## LiAg<sub>3</sub>I<sub>4</sub> (I-42m, No. 121)
HSE06 results
calculated band gap: 3.09 eV

## ordered Mg<sub>0.75</sub>Zn<sub>0.25</sub>O (I4/mmm, No. 139)
HSE06 results
calculated band gap: 4.40 eV

## pyrite-type GeN<sub>2</sub> (Pa-3, No. 205), 10 GPa
DD-r²SCANH results
calculated band gap: 4.55 eV

## SrCa<sub>2</sub>F<sub>6</sub> (P-31m, No. 162), +0.8% isotropic strain within the (0001) plane
HSE06 results
calculated band gap: 8.74 eV

## cubic perovskite yttrium monoaluminate
GW (G0W0 from HSE06) results
calculated band gap: 5.16 eV

## Ba3SrTa2O9 (P-3m1), -2% biaxial strain in the (0001) plane
rVV10 results
calculated band gap: 3.49 eV

## calcium titanate-type magnesium aluminium oxide, +2.25% uniaxial strain parallel to [100]
HSE06 results
calculated band gap: 6.91 eV

## P<sub>2</sub>SSe<sub>2</sub> (R-3m, No. 166), fixed As<sub>2</sub>SSe<sub>2</sub> cell
HSE06+D3 results
calculated band gap: 0.39 eV